- SrGe2P2 in P4_2mc: DFT-r2SCAN max. longitudinal piezo coefficient e 0.11 C/m2, longitudinal piezoelectric d constant maximised over direction 2.1 pC/N, max. piezo charge constant d (shear mode) 5.3 pC/N, hydrostatic d coefficient magnitude 0.0 pC/N, maximum g33 over all directions 11.9 mV m/N, highest thickness coupling coefficient k_t² 0.1 %